First-principles data

crystal	system	functional	remark	lasting energy change of the relaxed slab holding the Cl and whatever left it, at rest, relative to the untouched slab and the free projectile [eV]
Si(100)-(2×1):F with one F per dimer Si atom	one impact of a neutral 25 eV Cl atom, 0° incidence, line of flight 1.31 Å from Si located 2.5 Å under the top and 0.63 Å from Si located 3.9 Å under the top, surface temperature 0 K	r²SCAN	not checked against measurements; not converged with the k-mesh; one trajectory, not a mean	3.08